{"formula": "In_i point defect near the interface of a-HfO2 on a-In3GaZn2O8", "case": "0.7 Å into amorphous In3GaZn2O8 from interface 1, bonded to 5 O at charge +3 and to 1 Hf + 3 O + 1 Zn at charge +1", "xc": "HISS", "remark": "one site in one model; a metastable level in HSE06; the glass itself may hold the carrier; the same calculation in HSE06 missed its lab check", "transition level above valence band of amorphous In3GaZn2O8 (+2/+1) [eV]": 2.35}
{"formula": "O-site N near the a-Al2O3/a-In3GaZn2O8 interface", "case": "a-In3GaZn2O8 side, 0.1 Å from interface 1, local coordination 1 Al + 1 Ga + 1 In", "xc": "TASK", "remark": "one site in one model; the glass itself may hold the carrier; includes a wider rearrangement of the stack; an unsure charge correction; its depth differs with its charge; the same calculation in HSE06 missed its lab check", "transition level above valence band of amorphous In3GaZn2O8 (+3/-1) [eV]": 1.09}